{"compound": "C in an interstitial site at the commensurate WSi₂(110)/TiN(111) interface, WSi₂ in its tetragonal form and TiN with Ti termination", "system": "interfacial solute density of one atom per 0.71 nm², 4:9 surface cells in coincidence at 0.2°, TiN side strained by 1.2% and 0.4%", "method": "r²SCAN", "remark": "not checked against measurements; an idealized interface, with no sites tried inside the TiN; the conductor would break within itself first", "free surface segregation energy, bulk WSi₂ interstitial site → WSi₂ fracture surface (negative when surface-bound) [eV]": -4.76}